Simulation summary

* InGaZnO4 in a low-density amorphous state at 5.24 g/cm³, O atom (bonded to 3 In and 1 Zn; 2.75 Å from the defect) at an O vacancy holding two H (charge 0; as two H on metals; the missing O was bonded to 2 In and 2 Zn; nearest metals Zn at 2.1 Å, In at 2.2 Å, Zn at 2.6 Å, In at 3.2 Å and Ga at 3.4 Å): r2SCAN (remark: such values missed their lab check; a learned potential made the glass; includes a lasting rearrangement of the glass) C_Q (e²qQ/h) of ¹⁷O 2.58 MHz, η (EFG) 0.12
* amorphous indium gallium oxide with an atomic In:Ga ratio of 1:5, O atom (bonded to 1 In and 2 Ga; 3.11 Å from the defect) at an O vacancy holding one H (charge +1; as H on metal; the missing O was bonded to 1 In and 2 Ga; nearest metals Ga at 1.8 Å, In at 2.2 Å, Ga at 2.3 Å, Ga at 3.4 Å and Ga at 3.7 Å): HSE06 on r²SCAN geometries (remark: such values missed their lab check; a learned potential made the glass) C_Q (e²qQ/h) of ¹⁷O 4.89 MHz
* amorphous In-Ga-Zn-O (In:Ga:Zn = 2:2:1), O atom (bonded to 1 In and 2 Ga at 1.82 to 2.13 Å), defect-free, quenched sample 8: r2SCAN (remark: such values missed their lab check; a learned potential made the glass) C_Q (e²qQ/h) of ¹⁷O 5.26 MHz, η (EFG) 0.16
* amorphous In-Ga-Zn-O (In:Ga:Zn = 2:1:1), O atom (bonded to 3 In and 1 Ga; to 3 In without the defect; 2.67 Å from the defect) at interstitial H (charge -1; as H on metal; nearest metals In at 1.9 Å, In at 1.9 Å, In at 2.9 Å, Zn at 3.3 Å and Ga at 3.4 Å): r2SCAN (remark: such values missed their lab check; a learned potential made the glass; usually not the lowest form at this charge) C_Q (e²qQ/h) of ¹⁷O 3.95 MHz, η (EFG) 0.43
* amorphous gallium zinc oxide with an atomic Ga:Zn ratio of 5:1, O atom (bonded to 3 Ga; to 2 Ga without the defect; 2.62 Å from the defect) at an O vacancy holding one H (charge +1; as H on metal; the missing O was bonded to 3 Ga; nearest metals Ga at 1.8 Å, Ga at 2.0 Å, Ga at 2.0 Å, Zn at 3.2 Å and Ga at 3.4 Å): HSE06 on r²SCAN geometries (remark: such values missed their lab check; a learned potential made the glass; includes a lasting rearrangement of the glass) C_Q (e²qQ/h) of ¹⁷O 5.44 MHz
* amorphous In-Ga-Zn-O (In:Ga:Zn = 1:1:2), O atom (bonded to 1 In and 3 Zn; 3.40 Å from the defect) at interstitial H (charge -1; as a hydroxyl; nearest metals Zn at 2.4 Å, Zn at 2.5 Å, In at 2.7 Å, Zn at 2.8 Å and Zn at 3.3 Å): r2SCAN (remark: such values missed their lab check; a learned potential made the glass; metals trap two of the electrons, and in HSE06 such forms are almost never as stable as charge +1; includes a lasting rearrangement of the glass; the sign means little, as η is near 1) C_Q (e²qQ/h) of ¹⁷O 1.90 MHz, η (EFG) 0.90
* amorphous In-Ga-Zn oxide (In:Ga:Zn = 1:3:6), O atom (bonded to 1 Ga and 3 Zn; 3.28 Å from the defect) at an O vacancy holding two H (charge +2; as one H on metal and a hydroxyl; the missing O was bonded to 1 In, 1 Ga and 2 Zn; nearest metals Ga at 1.9 Å, Zn at 2.0 Å, Zn at 2.2 Å, In at 3.1 Å and Ga at 3.5 Å): HSE06 on r²SCAN geometries (remark: such values missed their lab check; a learned potential made the glass) C_Q (e²qQ/h) of ¹⁷O 4.00 MHz
* amorphous In-Ga-Zn-O (In:Ga:Zn = 3:1:2), O atom (bonded to 3 In and 1 Zn; 3.26 Å from the defect) at interstitial H (charge +1; as a hydroxyl; nearest metals Ga at 2.4 Å, In at 2.6 Å, In at 2.6 Å, Zn at 2.7 Å and In at 2.8 Å): HSE06 on r²SCAN geometries (remark: such values missed their lab check; a learned potential made the glass) C_Q (e²qQ/h) of ¹⁷O 3.33 MHz
* amorphous In-Ga-Zn oxide (In:Ga:Zn = 5:1:3), O atom (bonded to 1 In and 2 Ga; 3.06 Å from the defect) at an O vacancy (charge +2; the missing O was bonded to 2 In, 1 Ga and 1 Zn; nearest metals In at 2.3 Å, In at 2.3 Å, Zn at 2.5 Å, Ga at 2.9 Å and In at 3.3 Å): HSE06 on r²SCAN geometries (remark: such values missed their lab check; a learned potential made the glass; the structure isn't a minimum in HSE06; includes a lasting rearrangement of the glass) C_Q (e²qQ/h) of ¹⁷O 5.30 MHz
* amorphous In-Ga-Zn-O (In:Ga:Zn = 4:1:1), O atom (bonded to 2 In, 1 Ga and 1 Zn; 3.84 Å from the defect) at an O vacancy holding two H (charge 0; as two H on metals; the missing O was bonded to 3 In and 1 Ga; nearest metals In at 2.2 Å, In at 2.2 Å, In at 2.2 Å, Ga at 2.3 Å and In at 3.1 Å): HSE06 on r²SCAN geometries (remark: such values missed their lab check; a learned potential made the glass) C_Q (e²qQ/h) of ¹⁷O -2.11 MHz
* amorphous In-Ga-Zn-O (In:Ga:Zn = 3:1:1), O atom (bonded to 1 In and 2 Zn at 1.90 to 2.11 Å), defect-free, quenched sample 3: LAK on r²SCAN geometries (remark: such values missed their lab check; a learned potential made the glass) C_Q (e²qQ/h) of ¹⁷O 2.95 MHz
* amorphous indium gallium oxide with an atomic In:Ga ratio of 1:1, O atom (bonded to 2 In and 2 Ga; 2.73 Å from the defect) at an O vacancy holding one H (charge +1; as H on metal; the missing O was bonded to 1 In and 2 Ga; nearest metals Ga at 1.8 Å, Ga at 2.2 Å, In at 2.5 Å, Ga at 2.8 Å and In at 3.6 Å): r2SCAN (remark: such values missed their lab check; a learned potential made the glass) C_Q (e²qQ/h) of ¹⁷O -3.00 MHz, η (EFG) 0.82
* amorphous In-Ga-Zn-O (In:Ga:Zn = 1:1:4), O atom (bonded to 1 In and 3 Zn; 3.39 Å from the defect) at an O vacancy holding one H (charge -1; as H on metal; the missing O was bonded to 1 Ga and 2 Zn; nearest metals Zn at 1.6 Å, Zn at 1.7 Å, Zn at 2.1 Å, Zn at 2.2 Å and Zn at 3.3 Å): HSE06 on r²SCAN geometries (remark: such values missed their lab check; a learned potential made the glass; it may ionize in a larger cell; metals trap two of the electrons, and in HSE06 such forms are almost never as stable as charge +1; includes a lasting rearrangement of the glass) C_Q (e²qQ/h) of ¹⁷O -3.26 MHz
* amorphous In-Ga-Zn-O (In:Ga:Zn = 3:2:1), O atom (bonded to 3 In and 1 Ga; 2.49 Å from the defect) at an O vacancy holding one H (charge -1; as H on metal; the missing O was bonded to 2 In and 2 Ga; nearest metals Ga at 2.0 Å, In at 2.1 Å, In at 2.2 Å, Ga at 2.2 Å and In at 3.5 Å): LAK on r²SCAN geometries (remark: such values missed their lab check; a learned potential made the glass; metals trap two of the electrons, and in HSE06 such forms are almost never as stable as charge +1) C_Q (e²qQ/h) of ¹⁷O -3.32 MHz
* amorphous In-Ga-Zn oxide (In:Ga:Zn = 2:3:1), O atom (bonded to 2 Ga and 1 Zn; 3.37 Å from the defect) at an O vacancy holding one H (charge -1; as H on metal; the missing O was bonded to 1 In and 2 Ga; nearest metals Ga at 2.0 Å, In at 2.1 Å, Ga at 2.2 Å, Ga at 2.6 Å and Ga at 3.4 Å): HSE06 on r²SCAN geometries (remark: such values missed their lab check; a learned potential made the glass; it may ionize in a larger cell; metals trap two of the electrons, and in HSE06 such forms are almost never as stable as charge +1) C_Q (e²qQ/h) of ¹⁷O 4.36 MHz
* amorphous In-Ga-Zn-O (In:Ga:Zn = 1:2:1), O atom (bonded to 1 In, 1 Ga and 1 Zn; 2.89 Å from the defect) at an O vacancy holding one H (charge -1; as H on metal; the missing O was bonded to 1 In, 2 Ga and 1 Zn; nearest metals Ga at 1.6 Å, In at 1.8 Å, Ga at 2.1 Å, Zn at 2.6 Å and Zn at 3.6 Å): LAK on r²SCAN geometries (remark: such values missed their lab check; a learned potential made the glass; metals trap two of the electrons, and in HSE06 such forms are almost never as stable as charge +1) C_Q (e²qQ/h) of ¹⁷O 4.54 MHz